Simulation summary

Within r2SCAN+rVV10, the etch step (*N)3Si(NH2) + HF(g) + HF(g) → (*N)3SiF + HF(g) + NH3(g) (HF replacing NH2, with a second HF as the proton's relay) on NH₂/NH-terminated a-Si₃N₄ (4.3 NH₂ nm⁻², 4.3 NH nm⁻²) (initial d(Si-N) = 1.72, 1.75, 1.77, 1.77 Å at the reacting Si, 1.72 Å bond broken, cell area 1.16 nm²) (remark: its edge-sharing tetrahedra may be unusually reactive; one patch of a glass that a learned potential made; one site of one small amorphous model; the surface is metastable, as it has a lower form) is found to have a ΔE_ZPE (separated reactants → separated products) of 0.04 eV.
Within RPBE//rev-vdW-DF2, MoO2I adsorbed on Mo/Si-terminated tetragonal MoSi2(110) (remark: the same calculation in rev-vdW-DF2 missed its lab check) is found to have an E_ads (negative if bound) of -3.32 eV and a formation energy (reference phases: Mo(s), HI(g), H₂O(g), H₂(g)) of -2.06 eV.
the reaction Ti(CH3)2Cp2* → Ti(cyclo[CCHCHCHCH])(CH3)2(Cp)* + H* on Si-terminated C54-TiSi2(111) precovered with 2.8 (Cp) per nm² (1.82 nm² of surface per periodic cell) was studied in RPBE//rev-vdW-DF2 (remark: the surface itself rearranges), where its Ea,app (from the gas-phase reactant) equals 3.53 eV and its ΔETS relative to the clean surface (gas-phase reference for both) equals 1.58 eV.
the Σ9(221)[11̄0] STGB in CsCl-type NiAl with Ru substituted for Al (1.35 at/nm² of solute) was studied in r2SCAN + Landauer transport (remark: this method missed its lab check on pure metals' clean boundaries; a lower structure may exist; may not be converged), where its RA_doped − RA_clean equals 0.12 fΩ m², its Sharvin-corrected specific resistance equals 1.24 fΩ m², its average probability of electron reflection equals 56.7 % and its conductance per area from the Landauer formula equals 0.4590 ×10¹⁵ S/m².
Within r²SCAN, an In atom (neighbours O at 2.07, 2.13, 2.15, 2.18 and 2.22 Å; nearest metal In at 2.93 Å; 5.6 Å from the defect) at an O vacancy holding one H (charge 0; as H on metal; the missing O was bonded to 3 In; nearest metals In at 1.8 Å, In at 2.3 Å, In at 2.3 Å, Zn at 3.1 Å and In at 3.5 Å) in a-InZnO (In:Zn = 2:1) (remark: not checked against measurements; a learned potential made the glass; it may ionize in a larger cell; this method's Ga and In couplings were 30 to 70% too small in two measured radicals; the isotropic part lacks core polarization; this form is never the stable one in HSE06) is found to have an A_iso(¹¹⁵In) of 53.3 MHz, a principal hyperfine parameter Aii of ¹¹⁵In (smallest in magnitude) of 51.9 MHz, a principal ¹¹⁵In hyperfine coupling constant of intermediate magnitude of 52.1 MHz and a strongest principal hyperfine coupling to the indium-115 nucleus of 56.0 MHz.
interstitial O near the Al₂SiO₅/GaN(0001) interface (0.4 Å into the amorphous Al2SiO5 from interface 2, the N face, (000-1), of GaN against Al2SiO5, bonded to 1 H + 1 N at charge 0, bonded to 2 Al at charge -2) was studied in TASK (remark: one site in one model; a metastable level in HSE06; includes a wider rearrangement of the stack; the defect moves or rebonds away from this site; the same calculation in HSE06 missed its lab check), where its trap energy ET − EV for the 0/-1 transition, with respect to the GaN valence band equals 0.04 eV and its trap energy ET − EV for the -1/-2 transition, with respect to the GaN valence band equals 0.07 eV.
Within RPBE ΔSCF on r2SCAN+rVV10 geometries, an F atom (bonded to 3 Mo of the surface; one of 4 alike) of reacted SF4 (split into S (on Mo) and 4 × F (on Mo)) on bare Mo(110) slab (areal coverage of 0.89 per square nanometer) (remark: its lab check passed, but had no case like this; other products may be lower) is found to have a BE(F 1s) relative to the Fermi edge with single-line experimental calibration of 684.64 eV.
Within rev-vdW-DF2, the reaction HCl* → Cl* + H* on Si-terminated NbSi2(10-12) precovered with 13.7 F per nm² (1.53 nm² cell) (remark: the surface itself rearranges; the layer rearranges into a higher form than its reference, and a lower one may exist; may include a further rebuilding of the surface) is found to have a d(Cl–H) at the transition state for the bond being cleaved of 1.44 angstrom, a rigid-slab imaginary frequency at the first-order saddle point, given as a positive number of 107 cm-1, a Bader charge on the adsorbate in the transition state (net) of -0.13 e and a change in forward activation energy on including zero-point energy of -0.05 eV.
Irᵢ in hexagonal N1 V1 (space group P6̄m2) was studied in optB86b-vdW on r2SCAN geometries (remark: not checked against measurements; it pushes an atom of N off its site), where its heat of solution of Ir from bulk iridium equals 13.20 eV.
Within r²SCAN, Rh(Ni) in orthorhombic Ni2 Si1 (space group Pnma) (energetically preferred site among the inequivalent ones) (remark: not checked against measurements) is found to have a defect formation energy of dissolved Rh, chemical potentials fixed by bulk Rh and bulk Ni of -0.37 eV.
Pt on Ge's site in diamond-cubic Ge (space group Fd-3m) (at the measured lattice, charge +1, spin 1/2, about C3v symmetry, nucleus: Pt with 4 Ge at 2.41 Å, part of the defect and with the most spin) was studied in PBEsol on HSE06 geometries (remark: transition-metal guests' couplings missed their lab check; sensitive to the k-mesh; rough, as it's sensitive to the k-mesh; the orbital term is left out, and may be large), where its anisotropic ¹⁹⁵Pt hyperfine coupling constant b (A∥ = a + 2b) equals 197 MHz.
An In atom (bonded to 6 O at 2.07 to 2.35 Å) in amorphous mixed oxide of indium, gallium and zinc in the atomic proportions 3:2:1 (pristine, quenched model 4) was studied in HSE06 on r2SCAN geometries (remark: such values missed their lab check, which had only other elements; a learned potential made the glass), where its C_Q(¹¹⁵In) equals 227 MHz.
Within RPBE on rescaled rev-vdW-DF2 geometries, N ingress at the Al-terminated (100) face of RuAl (9.8 at./nm² of adsorbed N (7 per simulation cell), weakest-bound atom migrating from the shallower (≤ 2.15 Å) to the deeper (2.15–4.3 Å) subsurface region, most stable site in each, others as surface spectators) (remark: not checked against measurements; the saddle leads to a state with another adatom moved; not the effective barrier, as the route passes a lower minimum that would trap the atom) is found to have a transition-state energy relative to the initial state, excluding zero-point energy of 1.62 eV.
Within transition-state theory with Eckart tunneling on PBE0-D3(BJ)//ωB97X-D3(BJ), the gas-phase reaction Hf(N(CH3)2)3Cp + HOSiH2OSiH2OH → Hf(OSiH2OSiH2OH)(N(CH3)2)2Cp + HN(CH3)2 (path: direct proton transfer from the second OH; second reactant: a molecular model of a pair of neighbouring silanols; surface modeled: silica) (remark: not checked against measurements; overstated, as the saddle lies below the reactants) is found to have a log10 of the high-pressure-limit rate constant (cm³ molecule⁻¹ s⁻¹) at 100 °C of -11.5, a log10 of the high-pressure-limit rate constant (cm³ molecule⁻¹ s⁻¹) at 200 °C of -13.0, a log10 of the high-pressure-limit rate constant (cm³ molecule⁻¹ s⁻¹) at 300 °C of -13.9 and a log10 of the high-pressure-limit rate constant (cm³ molecule⁻¹ s⁻¹) at 400 °C of -14.5.
F at the CSL interface of Mo(110) with two graphene layers (solute coverage of one atom per 1.12 nm², surface unit cells matched 16:22, relative rotation 6.2°, -0.1% and -2.6% strain on graphene) was studied in rev-vdW-DF2 (remark: not checked against measurements; an idealized interface, with no sites tried inside the graphene), where its E_seg at the most favorable segregation site, relative to a substitutional site in bulk Mo (negative if bound) equals -3.62 eV.
Within DD-r2SCAN, the W(Hf)–Hᵢ complex in baddeleyite-type HfO₂ (spin state with total moment 1 μB for defect charge 0 and 2 μB for defect charge -1) (remark: from an extrapolated curve; such barriers missed their lab check, and real ones can be far lower) is found to have a classical electron-capture energy barrier from the crossing of the configuration-coordinate curves, initial charge 0 of 0.02 eV.
Within HSE06, V_O near the interfaces of a HfO₂/SiO₂ bilayer on Si(110) (0.2 Å into the amorphous SiO2 from interface 1, the upper (110) face of Si against SiO2, at a site bonded to 2 Si, Fermi level at the VBM of Si, against O2 molecules) (remark: one site in one model; not checked against measurements) is found to have a formation energy (q = +1) of 6.73 eV, a formation energy (q = 0) of 4.28 eV and a formation energy (q = -1) of 7.35 eV.
the reaction CH₃CH₂OH* → CH₃CHOH* + H* on Ru(0001) precovered with 1.3 DMBD per nm² (1.59 nm² cell, dmbd: 2,3-dimethylbutadiene) was studied in r2SCAN+rVV10//rev-vdW-DF2 (remark: the same calculation in rev-vdW-DF2 missed its lab check on clean surfaces' barriers; the clean surface's cell may differ in width), where its ΔETS relative to the clean surface (gas-phase reference for both) equals 0.25 eV.
Within optB88-vdW on rev-vdW-DF2 geometries, an ordered monolayer of the alkyne C8H6 (R-C≡CH → RCC* + ½ H2, R = phenyl) on bare Al(111) (remark: this kind of calculation missed its lab check) is found to have a surface coverage that minimizes the energy per molecule (out of 3.63, 4.15 and 4.84) of 4.15 molecules/nm².
Within binary-encounter-Bethe (BEB) theory on G0W0 levels//ωB97X-D3(BJ), gaseous Te(tBu)F (name: (tert-butyl)fluorotellurium) (remark: not checked against measurements) is found to have a total electron-impact ionization cross section at 10 eV of 0.557 Å², a total electron-impact ionization cross section at 12 eV of 1.35 Å², a total electron-impact ionization cross section at 15 eV of 3.03 Å², a total electron-impact ionization cross section at 20 eV of 6.89 Å², a total electron-impact ionization cross section at 30 eV of 12.5 Å² and a total electron-impact ionization cross section at 50 eV of 16.8 Å².
gas-phase electron-impact dissociative ionization of WCl₅·py to neutral WCl₅ + pyridine⁺, with 2 electrons outgoing (py: pyridine) was studied in r2SCAN-D4//ωB97X-D3(BJ) (remark: not checked against measurements), where its 0 K thermochemical threshold energy equals 10.10 eV.
The reaction Se-Se + CH3OH → Se-OCH3 + H-Se of one molecule with one Se-Se bond in amorphous GeSe2 (at one 2.35 Å bond picked as typical, with the attacked Se bonded to 1 Se and 1 Ge, and the leaving Se to 1 Se and 1 Ge at an angle of 97° to the bond, in the product) was studied in r2SCAN+rVV10 (remark: a learned potential made the glass), where its r(Se_attacked···Se_leaving) equals 2.92 angstrom, its distance from the molecule-derived O to the attacked Se site equals 1.83 angstrom, its O(molecule)–H(transferred) distance equals 5.68 angstrom and its internuclear distance r from the migrating H to the leaving-group Se equals 1.50 angstrom.
A surface W atom (bonded to 10 W, and to Br of the adsorbate; level with the adsorbate-free surface's top heavy atom; one of 6 alike) beside reacted Br2 (split into 2 × Br (on W)) on bare W(110) slab (areal coverage of 0.88 per square nanometer) was studied in PBEsol ΔSCF on r2SCAN+rVV10 geometries (remark: its lab check passed, but had no case like this; other products may be lower), where its BE(W 4f7/2) relative to the Fermi edge with single-line experimental calibration equals 31.26 eV and its XPS chemical shift of W 4f7/2 from the substrate component equals -0.14 eV.
orthorhombic antipolar ZrO₂ (space group No. 61, Pbca) containing lanthanum on 6.25% of its cation sites and charge-balancing oxygen vacancies on 1.56% of its O sites (εxx = εyy = +1% referred to the polar phase's (111) plane, this phase's own lowest-energy orientation, one SQS realization, Zr₃₀La₂O₆₃) was studied in PBEsol (remark: not checked against measurements), where its film energy relative to the polar orthorhombic phase (Pca2_1) film equals -4.6 meV per formula unit.
a free-standing (110) film of 6 cation layers cut from tetragonal (P42/nmc) ZrO2 (indexed on a 3.6 × 3.6 × 5.2 Å cell, with 1 × (3 O replaced by 2 N) on each face per 26 Å² cell) was studied in r2SCAN+rVV10 (remark: not checked against measurements; it may have no barrier to the lower form; only metastable), where its average cation Bader charge in cation layer 1 from the surface (averaged over both surfaces) equals 2.47 e, its average cation Bader charge in cation layer 2 from the surface (averaged over both surfaces) equals 2.59 e and its average cation Bader charge in cation layer 3 from the surface (averaged over both surfaces) equals 2.68 e.
Ar trapped at a vacancy of Ti in TiAlN2 (space group I41/amd) (Ar next to 6 N and 7 Ti and 5 Al, one Al atom moved from its own site to a site of Ti, including the vacancy's formation, Ar taken from Ar gas, removed Ti referred to the pure element) was studied in r²SCAN (remark: not checked against measurements), where its energy of solution ΔE_sol (ZPE not included) equals 11.01 eV and its dissolution energy including zero-point vibrational energy equals 11.07 eV.
a free-standing (100) slab of antipolar orthorhombic (Pbca) Hf₀.₅Zr₀.₅O₂ with 6 cation layers (indexed with a = 10.0 Å, b = 5.2 Å, c = 5.1 Å, Hf and Zr on alternating planes, each surface with 1 × (2 Cl in place of one O) per 27 Å²) was studied in r2SCAN+rVV10 (remark: not checked against measurements; the bare film is only metastable), where its ΔE per O → 2 Cl exchange vs. the bare slab (HCl in, H₂O out, negative if favorable) equals -1.687 eV and its ionization energy shift with respect to the bare film (referenced to the bulk band edge, average of both faces) equals 1.15 eV.
Within r2SCAN ΔSCF on r2SCAN+rVV10 geometries, a Si atom (in H7NSi3; bonded to 2 H and N, and to N of the surface; one of 2 alike) of reacted trisilylamine (split into H7NSi3 (on N) and 2 × H (on Ga)) on pristine GaN (101̄0) facet (areal coverage of 1.01 per square nanometer) (remark: not checked against measurements; other products may be lower) is found to have a Si 2p3/2 CLS (reference: Si bonded to 3 H and N in SiH₃(NSi₂H₆) gas) of -0.60 eV, a Si 2p3/2 initial-state shift with respect to Si bound to 3 H and N in the gas-phase SiH₃(NSi₂H₆) molecule of 1.20 eV and a final-state (screening) contribution to the Si 2p3/2 core-level shift relative to Si bonded to 3 H and N in gaseous SiH₃(NSi₂H₆) of -1.80 eV.
Within RPBE, a lone W adatom on two epitaxial Ru monolayers strained to the in-plane lattice of the underlying Cu(111) (remark: not checked against measurements; the adatom is partly embedded, or the surface buckles under it; probably depends on the cell's size; the added element's arrangement is assumed) is found to have a hopping barrier along the easiest diffusion direction of 1.101 eV.
substitutional P on the Si sublattice with added H, near the interface of HfO₂/SiO₂ on Si₀.₇₅Ge₀.₂₅(001) with the in-plane lattice constant of Si (2.1 Å from interface 1 into the Si₀.₇₅Ge₀.₂₅, whose upper (001) face abuts SiO₂) was studied in r²SCAN (remark: one site in one model; one charge is only metastable; a lower electronic state wasn't relaxed; includes a wider rearrangement of the stack; its depth differs with its charge; the same calculation in HSE06 missed its lab check), where its trap energy ET − EV for the +2/+1 transition, with respect to the Si₀.₇₅Ge₀.₂₅ valence band equals -0.20 eV and its trap energy ET − EV for the +2/0 transition, with respect to the Si₀.₇₅Ge₀.₂₅ valence band equals -0.56 eV.
cesium adatom on free-standing monolayer hexagonal BN was studied in dielectric-dependent range-separated hybrid r2SCAN (remark: the electrons may not be bound; such values missed their lab check), where its charge-state transition level (0/+1) referenced to the VBM equals 4.83 eV and its vacuum-referenced (+1/0) charge transition level equals -3.01 eV.
An O atom (neighbours Ga at 1.78 Å (which has 3 O), Ga at 1.88 Å (5 O), Zn at 1.93 Å (5 O); 2.77 Å from the defect) at an O vacancy holding one H (charge -1; as H on metal; the missing O was bonded to 3 Ga; nearest metals Ga at 1.6 Å, Ga at 1.7 Å, Ga at 2.1 Å, Ga at 3.4 Å and Ga at 3.5 Å) in amorphous mixed oxide of indium, gallium and zinc in the atomic proportions 1:4:1 was studied in HSE06 on r2SCAN geometries (remark: such values missed their lab check; a learned potential made the glass; metals trap two of the electrons, and in HSE06 such forms are almost never as stable as charge +1), where its electric quadrupole coupling constant C_Q of the O-17 nucleus equals 4.97 MHz and its asymmetry parameter η of the electric field gradient tensor equals 0.70.